Simulation summary

Formula  Space group  Case  Functional  Remark  Work function [eV]
(001)-oriented orthorhombic Pd₈GaGe₂ surface  Immm, no. 71  film 11.6 angstroms in thickness  MS1  -  4.8
(112̄0)-oriented hexagonal Y₄SnC₂Bi surface  P6̄m2, no. 187  film 5.4 angstroms in thickness  HISS  -  2.7
(101̄0)-oriented MgZn2-type Mg₂Eu surface  -  film 5.4 angstroms in thickness  GGA-PBEsol  -  3.0
(100)-oriented tetragonal BaZn₃Ga surface  I4mm, no. 107  film 4.5 angstroms in thickness  HSE06  -  2.8
(010)-oriented orthorhombic Au₈Ag₃Al₂ surface  Cmmm, no. 65  film 7.5 angstroms in thickness  HSE12  doubtful: the k-mesh, or the interpolation on it, may be too coarse  4.2
HfTa2NbC4  R3m  (11-20) surface, 7.9 Å film  GGA-PBEsol  -  3.8
La3Si2C2  I4/mmm  (100) surface, 5.7 Å film  r2SCAN+SOC  -  3.2
Ti4Pt5Zn  P4/mmm  (110) surface, 7.9 Å film  GGA-PBEsol  -  4.5
(110)-oriented tetragonal NbRhAl₂ surface  P4/mmm, no. 123  film 4.1 angstroms in thickness  HSE06  -  4.3
Ni7Al3  C2/m  (010) surface, 7.3 Å film  r²SCAN  -  4.7
(110)-oriented tetragonal MoRu₂Al surface  P4/mmm, no. 123  film 4.2 angstroms in thickness  r²SCAN  -  4.8
HfPo  P63/mmc  (11-20) surface, 7.4 Å film  r²SCAN  -  3.7
FeIr2  C2/m  (100) surface, 14.0 Å film  r²SCAN  not the ground state; doubtful  5.0
Hf5RuRh4  P4/mmm  (110) surface, 9.3 Å film  GGA-PBEsol  -  4.2
(110)-oriented tetragonal MgHfNi₂Bi₂ surface  I4̄2d, no. 122  film 8.7 angstroms in thickness  rev-vdW-DF2  -  4.2
(110)-oriented orthorhombic Ru₃B surface  Cmcm, no. 63  film 10.6 angstroms in thickness  optB88-vdW  -  4.7
HfNbAg  -  (100) film, about 8 Å thick, with Li for the outermost Ag  GGA-PBEsol  -  3.3
(100)-oriented tetragonal Ba₂AgO₄ surface  I4/mmm, no. 139  film 10.3 angstroms in thickness  GGA-PBEsol  -  4.4
SrZn2Al5  Immm  (010) surface, 18.3 Å film  HSE06  -  4.0
(010)-oriented monoclinic Sr₂ZnGeN surface  P2₁/m, no. 11  film 5.6 angstroms in thickness  r²SCAN  -  2.6
CoPt2  I4/mmm  (100) surface, 4.0 Å film  HISS  -  4.5
CoAl12  Im-3  (001) surface, 11.1 Å film  GGA-PBEsol  -  4.1
(101̄0)-oriented hexagonal La₃PdSn₃Ge₂ surface  P6̄2m, no. 189  film 19.8 angstroms in thickness  r²SCAN  -  2.6
TiGa2  I41/amd  (001) surface, 18.1 Å film  vdW-DF-cx  -  3.9
(0001)-oriented rhombohedral Nb₂W₅ surface  R3̄m, no. 166  film 6.4 angstroms in thickness  optB88-vdW  -  4.4
(010)-oriented monoclinic Hf₂RuSi₂ surface  C2/m, no. 12  film 6.0 angstroms in thickness  optB88-vdW  -  4.5
(100)-oriented tetragonal MgLaAgSi₂ surface  I4̄m2, no. 119  film 8.5 angstroms in thickness  r²SCAN  -  3.7
(100)-oriented tetragonal SrScHfPt₂ surface  I4̄m2, no. 119  film 4.5 angstroms in thickness  HSE06  -  3.0
V2IrTe6  C2/m  (010) surface, 5.9 Å film  HSE06  doubtful: this k-mesh is coarse for a metal  5.0
(101̄0)-oriented hexagonal Mg₂Ga surface  P6̄2m, no. 189  film 14.0 angstroms in thickness  vdW-DF2  -  3.8
(110)-oriented orthorhombic Ca₂Pd₃ surface  Cmce, no. 64  film 7.0 angstroms in thickness  MS-PBEl  -  3.5
(010)-oriented monoclinic La₃NTeSe surface  P2₁/m, no. 11  film 4.2 angstroms in thickness  GGA-PBEsol  -  2.4